Simulation summary

With PBE, we obtain for SrCa₃As₂H₂ (space group No. 69) a Sr₂AsH–Ca₂AsH mixing energy (P4/mmm endmembers as reference) of 15.71 meV per atom.